Task: estimate the DFT-r2SCAN result for La substituting for Ca (next to 6 As and 6 Cu) in Ca3Cu2Ni2As4 (P-3m1) (1 in 9).
Answer: substitution energy -0.44 eV

Q: What does DFT-HSE06 give for Se substituting for P in HfZrAsP (P63mc) (1 in 8)?
A: The substitution energy is 0.89 eV.

Q: What does DFT-r2SCAN give for an As-on-P substitution (next to 6 Hf and 3 Os) in trigonal HfOsP (P31m) (1 in every 9 substituted)?
A: The substitution energy is 0.95 eV.

Task: estimate the PET-OMat-S (machine-learned potential) result for a Cd-on-Cu substitution in tetragonal Cu₂ZnI₄ (I4̄2m) (1 in every 10 substituted).
Answer: substitution energy 0.20 eV

Q: What does DFT-HSE06 give for a Cd-on-Ag substitution in monoclinic Ca₃Ag₂Zn (C2/m) (1 in every 8 substituted)?
A: The substitution energy is -0.10 eV.

Task: estimate the DFT-PBEsol result for a Pb-on-Mg substitution in tetragonal SrMg₂Rh₂ (I4/mmm) (1 in every 10 substituted).
Answer: substitution energy -0.45 eV

Task: estimate the PET-OMAD-S (machine-learned potential) result for Al substituting for Sn in Y4SnBi2 (I-42d) (1 in 4).
Answer: substitution energy 1.20 eV

Task: estimate the DFT-PBEsol result for a S-on-Br substitution (site 3 of 4) in rhombohedral Sc₇CBr₁₂ (R3) (1 in every 24 substituted).
Answer: substitution energy 0.32 eV

Task: estimate the PET-OMat-S (machine-learned potential) result for a Ni-on-Au substitution (next to 11 Au, 1 Pt and 1 Sr) in triclinic SrPtAu₁₁ (P1̄) (1 in every 22 substituted).
Answer: substitution energy 0.59 eV

Q: What does DFT-r2SCAN give for a Ni-on-Ru substitution in tetragonal MgRuFeP₂ (I4̄m2) (1 in every 5 substituted)?
A: The substitution energy is 0.23 eV.

Q: What does DFT-r2SCAN give for a Bi-on-Sn substitution in hexagonal Ag₆InSn (P6̄m2) (1 in every 6 substituted)?
A: The substitution energy is 0.35 eV.

Task: estimate the DFT-r2SCAN result for a Ti-on-Y substitution in tetragonal yttrium disilicide (1 in every 10 substituted).
Answer: substitution energy 2.07 eV

Task: estimate the DFT-HSE06 result for a Ge-on-Sb substitution in tetragonal LaSn₂Sb (P4/mmm) (1 in every 8 substituted).
Answer: substitution energy 0.53 eV

Task: estimate the PET-OMat-S (machine-learned potential) result for a Ca-on-La substitution in hexagonal La₃Pt₂In₃ (P6̄2m) (1 in every 9 substituted).
Answer: substitution energy 0.48 eV

Q: What does rev-vdW-DF2 give for a Ni-on-Rh substitution in A15 Cr₃Rh (1 in every 8 substituted) (remark: doubtful: it includes the strain energy of another functional's geometry)?
A: The substitution energy is -0.07 eV.

Task: estimate the PET-MAD-S 1.6 (machine-learned potential) result for a Cl-on-Se substitution (site 1 of 6) in triclinic NbMo₃Se₆Te₂ (P1) (1 in every 12 substituted) (remark: doubtful: it includes the strain energy of another functional's geometry).
Answer: substitution energy 0.29 eV

Q: What does DFT-PBEsol give for a Cd-on-Zn substitution (site 6 of 8) in trigonal Zn₈S₅Te₃ (P3m1) (1 in every 32 substituted)?
A: The substitution energy is 0.22 eV.

Q: What does DFT-PBEsol give for a Mo-on-Ga substitution in L12 Fe₃Ga (Pm3̄m) (1 in every 8 substituted) (remark: doubtful)?
A: The substitution energy is 1.25 eV.

Q: What does PET-OMat-S (machine-learned potential) give for a Sn-on-Al substitution in cubic WFe₄Al (F4̄3m) (1 in every 4 substituted)?
A: The substitution energy is 1.26 eV.

Task: estimate the PET-OMat-S (machine-learned potential) result for an In-on-Si substitution in monoclinic Ba₃Ga₂Si₂ (C2/m) (1 in every 10 substituted).
Answer: substitution energy 0.18 eV

Q: What does DFT-PBEsol give for a Zr-on-Ti substitution (8-fold site) in hexagonal Ti₅Rh₃ (P6₃/mcm) (1 in every 20 substituted)?
A: The substitution energy is 0.49 eV.

Q: What does DFT-r2SCAN give for an Au-on-Zn substitution (site 3 of 3) in monoclinic Hg₂Zn₃S₅ (Cm) (1 in every 9 substituted)?
A: The substitution energy is 2.90 eV.

Q: What does r2SCAN+D4 give for a Se-on-S substitution (site 6 of 8) in monoclinic CdZn₇S₈ (Pm) (1 in every 16 substituted)?
A: The substitution energy is 0.48 eV.

Task: estimate the r2SCAN+SOC result for a Hf-on-Sc substitution in hexagonal delafossite ScCuO₂ (1 in every 8 substituted) (remark: doubtful: it includes the strain energy of another functional's geometry).
Answer: substitution energy 2.05 eV

Task: estimate the MS0 result for a Ge-on-Al substitution in orthorhombic Ga₃AlNP₃ (Pmm2) (1 in every 4 substituted) (remark: doubtful: it includes the strain energy of another functional's geometry).
Answer: substitution energy 2.14 eV

Q: What does r2SCAN+SOC give for an Al-on-Ge substitution (site 5 of 5) in monoclinic Ge₅Si₃C₆ (Cm) (1 in every 20 substituted) (remark: doubtful: it includes the strain energy of another functional's geometry)?
A: The substitution energy is -0.60 eV.

Q: What does DFT-r2SCAN give for a Ga-on-Pt substitution in tetragonal Pt₂NiAl₃ (P4̄m2) (1 in every 8 substituted)?
A: The substitution energy is 2.04 eV.

Q: What does DFT (LDA) give for a Fe-on-Ni substitution in CuAl2-type Ta₂Ni (1 in every 8 substituted) (remark: doubtful: it includes the strain energy of another functional's geometry)?
A: The substitution energy is 0.03 eV.

Task: estimate the rVV10 result for Mg substituting for Cu (site 1 of 2) in Cu2ZnSnO4 (Pmm2) (1 in 8) (remark: doubtful).
Answer: substitution energy -4.04 eV

Q: What does r2SCAN+rVV10 give for a P-on-Ga substitution in chalcopyrite copper gallium disulfide (1 in every 8 substituted)?
A: The substitution energy is 3.39 eV.

Task: estimate the SOGGA result for Cd substituting for Mg (next to 8 Au and 6 Mg) in Mg4YAu5 (P4/mmm) (1 in 16) (remark: doubtful: it includes the strain energy of another functional's geometry).
Answer: substitution energy 0.70 eV

Task: estimate the DFT-HSE06 result for a Si-on-C substitution in Ta₂GaC MAX phase (P6₃/mmc) (1 in every 8 substituted).
Answer: substitution energy 4.16 eV